Simulation summary

## compressively strained SiO2/Si(001) (1.5% biaxial), interstitial O (charge 0; 0.1 Å into the Si from the interface; nearest its centre are O at 0.0 Å, Si at 1.6 Å and Si at 1.6 Å) in a stack
PBEsol on HSE06 geometries results
remark: atoms' shifts narrowly missed their lab check; one small model of the interface
defect-induced chemical shift of the silicon 2p binding energy (initial state, one atom, lower-valued of 2 environments at 1.6 Å from the defect centre): 0.35 eV
initial-state Si 2p core-level shift (CLS) in binding energy due to the defect for a single atom at 1.6 Å from its centre (higher in value of 2 inequivalent sites there): 0.62 eV
change in initial-state O 1s binding energy caused by the defect at one atom 2.6 Å from its centre: -0.01 eV
defect-induced O 1s XPS binding energy shift in the initial-state approximation, averaged over 2 atoms located 2.7 Å from the center of the defect: 0.11 eV
change in initial-state Si 2p binding energy caused by the defect at one atom 3.2 Å from its centre: -0.22 eV
change in initial-state O 1s binding energy caused by the defect at one atom 3.3 Å from its centre: 0.00 eV

## 4H-SiC (P63mc), vanadium (V, which isn't a vacancy) on Si's site next to interstitial H, 4H polytype, charge -2, spin 1, on the quasi-cubic site of Si, about Cs symmetry, nucleus: Si with 4 C at 1.83 to 1.90 Å, 3.16 Å from the atom with the most spin, mean of 3 alike
DFT-HSE06 results
N↑ − N↓ in the atom's Voronoi cell: 0.007 electrons
local s-channel spin population (PAW-sphere projection): 0.003 electrons
site-projected net spin of p character (PAW sphere): 0.003 electrons

## β-Si3N4(0001) slab with 6.0 NH2 and 6.0 NH surface sites per nm², reaction N-H* + Si(OMe)4 → N-Si(OMe)3* + MeOH (first ligand exchange), 1.50 nm² supercell
HSE06-D3(BJ)//r²SCAN+rVV10 with a CCSD(T) cluster correction results
remark: r2SCAN+rVV10 missed its lab check on barriers; a higher saddle may lie on the way
energy barrier relative to the adsorbed reactants: 1.27 eV
E(TS) − E(separated reactants): 0.56 eV
reverse activation energy relative to the adsorbed products: 0.88 eV
largest energy rise from any state to any later state along the reaction coordinate, including product desorption: 1.27 eV

## an interstitial O2 molecule in amorphous In-Ga-Zn oxide (In:Ga:Zn = 1:4:1), mean over sites beside voids
DFT-r2SCAN results
remark: a learned potential made the glass; not checked against measurements, and a related check on crystals missed
effective two-electron correlation energy (U_eff): 0.05 eV